First-principles data

| Crystal | Symmetry | System | Method | Remark | Result |
|---|---|---|---|---|---|
| Cu-Co-Ni compound CuCo6Ni | Pm | - | PET-OMat-S (machine-learned potential) | without LO-TO splitting | highest phonon wavenumber at q = 0 (without LO–TO splitting) 282 1/cm |
| molybdenum hafnium oxide MoHfO4 | Cmmm | external pressure of 8 GPa | r2SCAN meta-GGA | - | net magnetization 0.33 μB per atom |